* surface reaction SiH$_{3}$F(a) → SiH$_{2}$F(a) + H(a) on the Si termination of hexagonal MoSi$_{2}$(10-11): r²SCAN+rVV10//rev-vdW-DF2 (remark: not checked against measurements; the surface itself rearranges; a pose with a barely broken bond is lower) ΔE$_{rxn}$ (species adsorbed separately) -1.14 eV